Simulation summary

According to SevenNet-l3i5 (machine-learned potential), AlLiK8P4 [C2/m, No. 12] (+0.5% biaxial strain in the (010) plane) has a V/N of 37.3 Å3/atom.
According to rev-vdW-DF2, ScGe2SbTe5 [P3m1, No. 156] (+1% biaxial strain in the (0001) plane) has a lattice parameter along the a axis of 4.257 Å, a lattice parameter c of 16.91 Å, a density ρ of 5.942 g cm⁻³, a mean distance to the closest neighbouring atom of 2.940 Å, a shortest center-to-vertex distance in the Sb coordination polyhedron of 2.982 Å and a maximum first-shell Sb–neighbour separation r_max of 3.274 Å.
At the GGA-PBE level, TiO2 [P4_2/nmc, No. 137] (remark: without LO-TO splitting) shows a highest-frequency Γ mode without LO–TO splitting of 633 cm^-1. Experimentally, TiO2 (rutile, P42/mnm) has a highest zone-centre phonon of 826 cm⁻¹ (Raman-active B2g mode).
According to DFT-LDA, WS2 [P6_3/mmc, No. 194] (+2% biaxial strain in the (0001) plane, other dimensions held) has a frequency of the lowest Γ-point optical mode (negative values denote imaginary frequencies) of 30.47 cm^-1.